Simulation summary

crystal	space group	case	method	remark	result
GeSnI4	-	sheet, -1.5% biaxial strain in its plane	PET-OMAD-S+D3(BJ) (machine-learned potential)	-	strain energy 1.954 meV per atom; mean normal membrane stress (tension positive) -0.415 N/m
TaW	Cmmm	-4.5% uniaxial deformation along [010]	EAM (force field)	-	strain energy 30.66 meV per atom; uniaxial stress (tension positive) -12.50 GPa
Cd₃Zn₃C₂Te₂	Cmm2	+3.6% biaxial (001) strain at constant perpendicular cell length	GGA-PBE	-	strain energy 22.48 meV per atom; avg. in-plane stress (+ = tension) 4.411 GPa
CuAu-ordered GaSb₀.₅As₀.₅	P4̄m2	+1.6% biaxial (110) strain at constant perpendicular cell length	LDA	-	strain energy 5.483 meV per atom; avg. in-plane stress (+ = tension) 2.117 GPa
ordered Cd₀.₅Zn₀.₅O	P3m1	-1% uniaxial deformation along [0001]	PET-OMat-S+D3(BJ) (machine-learned potential)	-	strain energy 0.591 meV per atom; uniaxial stress (tension positive) -1.312 GPa
Au₂Ni₃Sn₂	Cm	-2.4% uniaxial deformation along [010]	PET-OMat-S (machine-learned potential)	-	strain energy 2.313 meV per atom; uniaxial stress (tension positive) -1.776 GPa
ordered Ge₁.₅Si₁.₅N₄	P3	(112̄0)-plane biaxial strain: +1%	PET-OMAD-S (machine-learned potential)	-	strain energy 2.708 meV per atom; avg. in-plane stress (+ = tension) 3.765 GPa
Cs3RbClI3	R-3m	+2% biaxial strain in the (10-10) plane	MACE-MPA-0 (machine-learned potential)	-	strain energy 2.090 meV per atom; avg. in-plane stress (+ = tension) 0.352 GPa
Pb₇SeTe₆	C2/m	+1.6% biaxial (001) strain at constant perpendicular cell length	PET-OMat-S (machine-learned potential)	-	strain energy 4.686 meV per atom; avg. in-plane stress (+ = tension) 1.342 GPa
Al2CS	R3m	-0.5% uniaxial strain along [1-100]	GGA-PBE	-	strain energy 0.284 meV per atom; uniaxial stress (tension positive) -0.935 GPa
Be3MgO4	I-42m	-0.5% biaxial strain in the (100) plane	r²SCAN	-	strain energy 0.365 meV per atom; avg. in-plane stress (+ = tension) -1.468 GPa
rock-salt TiN	Fm-3m	+1.5% uniaxial strain along [111]	GFN1-xTB (tight binding)	-	strain energy 1.979 meV per atom; uniaxial stress (tension positive) 3.917 GPa
FeCo₇	Fmmm	-3% biaxial (010) strain at constant perpendicular cell length	GGA-PBE	doubtful	strain energy 31.69 meV per atom
RuNbO₄	Cmmm	+2.4% biaxial (100) strain at constant perpendicular cell length	PET-OMat-S (machine-learned potential)	-	strain energy 22.21 meV per atom; avg. in-plane stress (+ = tension) 12.08 GPa
W₂Mo₂S₇Se	Cm	under uniaxial strain of +1% in the [001] direction, other dimensions fixed	PBE+D3(BJ)	-	strain energy 1.104 meV per atom; uniaxial stress (tension positive) 2.259 GPa
Sc₂CO	R3̄m	(0001)-plane biaxial strain: -0.8%	MACE-MPA-0 (machine-learned potential)	-	strain energy 2.171 meV per atom; avg. in-plane stress (+ = tension) -3.600 GPa
Zn₂SnGeO₆	R3	under uniaxial strain of +2% in the [0001] direction, other dimensions fixed	SevenNet-0 (machine-learned potential)	-	strain energy 2.504 meV per atom; uniaxial stress (tension positive) 3.506 GPa
Zn₃InAlO₆	R3m	(0001)-plane biaxial strain: +1%	PET-OMat-S (machine-learned potential)	-	strain energy 1.808 meV per atom; avg. in-plane stress (+ = tension) 2.352 GPa
Y₂Sc₂InN₅	I4mm	+2% biaxial (001) strain at constant perpendicular cell length	GGA-PBEsol	-	strain energy 12.73 meV per atom; avg. in-plane stress (+ = tension) 7.700 GPa
rock-salt nickel oxide	-	(110)-plane biaxial strain: -2%	MACE-MPA-0 (machine-learned potential)	-	strain energy 9.253 meV per atom; avg. in-plane stress (+ = tension) -7.728 GPa
cubic perovskite SrNbO3	Pm-3m	-2.25% biaxial strain in the (110) plane, other dimensions held	SevenNet-l3i5 (machine-learned potential)	-	strain energy 17.56 meV per atom; avg. in-plane stress (+ = tension) -9.668 GPa
BiCuSeO	P4/nmm	(110)-plane biaxial strain: -3%	PET-OMat-S (machine-learned potential)	-	strain energy 13.05 meV per atom; avg. in-plane stress (+ = tension) -4.157 GPa
SiGe5N8	Pm	+0.75% uniaxial strain along [001]	PET-OMat-S (machine-learned potential)	-	strain energy 0.475 meV per atom; uniaxial stress (tension positive) 1.668 GPa
ordered PbS₀.₇₅Se₀.₂₅	R3̄m	(0001)-plane biaxial strain: -1%	PET-OMat-S (machine-learned potential)	-	strain energy 1.055 meV per atom; avg. in-plane stress (+ = tension) -0.623 GPa